Simulation summary

| Crystal | Space group | Case | Functional | Remark | Result | experimental value |
|---|---|---|---|---|---|---|
| Ca5Te3SSe | Cm, No. 8 | - | SevenNet-0 (machine-learned potential) | - | shear modulus (Hill average) 21.49 GPa; Young's modulus (Hill average) 55.10 GPa; Poisson's ratio (Hill average) 0.282; longitudinal speed of sound in a polycrystal 4.273 km/s; transverse speed of sound in a polycrystal 2.355 km/s; elastic Debye temperature 252.2 K | - |
| K2PdCl4 | P4/mmm, No. 123 | - | LAK | - | electron effective mass 1.00 m_e | - |
| AsTaO4 | Pnc2, No. 30 | - | HSE06+BSE | - | refractive index at 589 nm with excitons 2.571 | - |
| TaNb7AlGaGe2 | P1 | - | DFT-r2SCAN | - | volume 17.0 Å³/atom | - |
| Ta2Se5 | C2/c | - | SevenNet-l3i5+D3(BJ) (machine-learned potential) | - | formation energy -0.53 eV/atom | - |
| VF3 | Pm-3m, No. 221 | - | MS1 | - | density of states within about 0.2 eV of the Fermi level 0.768 states/eV per atom; mean Fermi velocity 1.851 10⁵ m/s; spin polarisation near the Fermi level 100 %; largest spin moment on one atom 1.913 μB | - |
| Li2SiS3 | Cmc21, No. 36 | under 2 GPa pressure | DFT-r2SCAN | - | static dielectric constant 6.5 | - |
| In3GaAlP5 | Cm, No. 8 | - | DFT (LDA) | - | hole mass (harmonic mean over directions) 0.188 m_e; energy of mixing from Ga4AlP5 and In4AlP5 in the Imm2 structure 6.885 meV/atom | - |
| AuCd | R-3m, No. 166 | - | DFT-r2SCAN | - | density 13.54 g/cm³; mean distance to the nearest neighbour 2.931 Å; lattice constant a 3.060 Å; mean distance from the Cd site to its 12 nearest neighbours 2.995 Å | AuCd (trigonal, P31m): density 14.02 g/cm³ (298 K, X-ray density, X-ray diffraction) |
| Ca2Li3 | P-3m1, No. 164 | - | DFT-r2SCAN | - | volume 31.3 Å³/atom | - |
| Zr3TiP2Se4 | Pm, No. 6 | - | optB88-vdW | doubtful | density of states within about 0.2 eV of the Fermi level 0.431 states/eV per atom | - |
| Sn5Se7 | C2/m, No. 12 | - | DFT-r2SCAN | - | lowest optical phonon at the zone centre (negative if imaginary) -40.94 cm⁻¹ | - |